First-principles data

formula; symmetry; case; functional; remark; mean electron effective mass [m_e]; experiment
Ga₂InN₃; I-4m2; -; DFT (LDA); -; 0.11; -
delafossite ScCuO₂; R-3m; -; PBE+U; -; 0.67; -
Al3PAs2; P3m1; -; DFT-PBEsol; -; 0.31; -
GaAlN₂; R3m; at 3 GPa; DFT-PBEsol; -; 0.23; -
Mg2GeO4; Fd-3m; -; DFT-r2SCAN; -; 0.34; -
MgZnO₂; P-4m2; (100)-plane biaxial strain: -2%; DFT-PBE; -; 0.25; -
zinc-blende AlAs; F-43m; -1% strain applied along the [001] axis; DFT-PBEsol; doubtful: the result may have an error that comes from the set-up or the analysis; 0.33; unstrained AlAs (F-43m): electron mass 0.35 m_e (density-of-states, approximate)
Li₃Sb; Fm-3m; +5.4% shear, axes [001] and [110]; PBEsol+D3(BJ); doubtful: differences from other cells or methods may come from unequal k-meshes, smearings or other settings; 0.37; -